DFT results

According to DFT-r2SCAN, RbIBr6 [P-1] has a formation energy from the elements of -0.74 eV atom⁻¹.
According to optB88-vdW, CsK2Cu3C6 [C2/m] (remark: doubtful: it includes the strain energy of another functional's geometry) has a formation energy from the elements of 0.17 eV atom⁻¹.
According to DFT (LDA), Zn3Hg5Se4Te4 [P3m1] (Cm order with 50% unlike pairs) (remark: doubtful: it includes the strain energy of another functional's geometry) has a formation energy from the elements of -0.27 eV atom⁻¹.
According to rev-vdW-DF2, Ir3Rh3Pt2Al8 [C2/m] (remark: doubtful: it includes the strain energy of another functional's geometry) has a formation energy from the elements of -0.94 eV atom⁻¹.
According to DFT-PBEsol, Fe3Co4Pt3 [P3m1] has a formation energy from the elements of 0.07 eV atom⁻¹.
According to DFT-r2SCAN, La2Rh4PdBi3 [P-4m2] has a formation energy from the elements of -0.59 eV atom⁻¹.
At the DFT-PBEsol level, Ba2TaNbO6 [P4/mmm] shows a formation energy from the elements of -3.03 eV atom⁻¹.
At the MS1 level, C6H12N3OP [R3m] (remark: doubtful: it includes the strain energy of another functional's geometry) shows a formation energy from the elements of -0.23 eV atom⁻¹.